Calculated properties

compound & system & functional & remark & energy of the transition state with respect to the separated reactants (free molecule and glass) [eV] \\
\hline
SiBCN glass (H atomic fraction 8%, model stoichiometry Si₂₈B₂₄N₅₄C₈H₁₀) & reaction B-N + CH3OH → B-OCH3 + H-N of one molecule with one B-N bond, scission of a representative 1.44 Å B–N bond, attacked B attached to 2 N and 1 C, leaving-group N to 2 B and 1 Si at 117° and 121° relative to the scissile bond & rev-vdW-DF2 on r2SCAN+rVV10 geometries & barely checked against measurements; the glass is a bond-switching model; this glass's gap and easiest reactions may be those of defects; probably about 0.2 eV too low, to judge by coupled cluster on molecules; the attacked bond doesn't fully break; counted from a lower form of the glass & 1.31 \\